Simulation summary

| compound | symmetry | case | observed | theory | remark | result |
|---|---|---|---|---|---|---|
| elementary step CCCC(CF)O* + * → CCCC(C)O* + F* on θ-CuAl2(001) with Al termination | - | - | - | optB88-vdW//rev-vdW-DF2 | the same calculation in rev-vdW-DF2 missed its lab check; the surface itself rearranges | activation energy (E_a) relative to the adsorbed reactant state 0.02 eV |
| ZrSi2 | Cmcm, No. 63 | (011) face, outer planes as cut: Zr/Si2/Zr/Si at depths of 0.0/0.5/1.0/1.2 Å, axes: 3.7 × 14.8 × 3.7 Å | ZrSi2 (Cmcm): work function = 3.95 eV | optB88-vdW//rev-vdW-DF2 | not checked against measurements | electron work function 4.03 eV |